With optB88-vdW, we obtain for RbTlAu2I4 (I222) a CBM effective mass of 0.76 m0.

Calculations on Fr2As3 (Fmmm) with DFT (r2SCAN) yield a CBM effective mass of 0.46 m0.

With DFT-PBEsol, we obtain for Cs2KLi3Se3O12 (Imm2) a CBM effective mass of 0.67 m0.

Calculations on SnGe3O6 (R3) with r²SCAN+rVV10 yield a CBM effective mass of 1.34 m0.

With r²SCAN+D3(BJ), we obtain for a sheet of MgS2C2O6F6 (R-3) (2 layers) a CBM effective mass of 0.74 m0.

With DFT (r2SCAN), we obtain for Lu2MoWN6 (R3) a CBM effective mass of 0.59 m0.

With DFT (LDA), we obtain for a two-dimensional structure of ordered SnS1.6Se0.4 (C2/m) (1 layer) (remark: doubtful) a CBM effective mass of 0.37 m0.

Calculations on a sheet of VPO5 (P4/nmm) (2 layers) with HSE06+D3 yield a CBM effective mass of 1.98 m0.

Calculations on BeTlSbCl6 (P3) with HSE12s yield a CBM effective mass of 1.33 m0.

Calculations on Li2Ga2SeTe3 (C2) with hybrid DFT (HSE06) (remark: doubtful) yield a CBM effective mass of 0.26 m0.

With mBJ, we obtain for RbKPtTe2 (Imm2) (remark: doubtful) a CBM effective mass of 0.52 m0.

Calculations on LiCd2GaSe4 (I-42m) with PBEsol+U yield a CBM effective mass of 0.13 m0.

Calculations on CsRbSb2S4 (C2) with r²SCAN+D4+SOC yield a CBM effective mass of 0.82 m0.

With rev-vdW-DF2, we obtain for a two-dimensional structure of ordered WS1.5Te0.5 (C2/m) (2 layers) (remark: doubtful) a CBM effective mass of 0.49 m0.

With r²SCAN+rVV10, we obtain for GaAlBAs3 (Cm) (remark: doubtful) a CBM effective mass of 0.28 m0.

With DFT (r2SCAN), we obtain for Hf2Pt2AlSb (I-42d) a CBM effective mass of 0.74 m0.

Calculations on a two-dimensional structure of ZrSn2S6 (P-31m) (3 layers) with rVV10 yield a CBM effective mass of 0.43 m0.

Calculations on CsLiTeCl6 (P312) with DFT (r2SCAN) yield a CBM effective mass of 2.06 m0.

Calculations on Ga2AlP2Sb (Cm) with TASK yield a CBM effective mass of 0.26 m0.

Calculations on AgCd2AlS4 (I-42m) with HSE03 yield a CBM effective mass of 0.21 m0.

With DFT (LDA), we obtain for Hf2Zr2SnS10 (C2/m) a CBM effective mass of 0.56 m0.

Calculations on Zn4Hf3SnO12 (P-1) with LAK yield a CBM effective mass of 0.33 m0.

With HISS, we obtain for a two-dimensional structure of Bi5SbS2Te7 (Cm) (2 layers) a CBM effective mass of 0.18 m0.

With DFT (r2SCAN), we obtain for ordered Mg0.5Hg0.5O (C2/c) a CBM effective mass of 0.49 m0.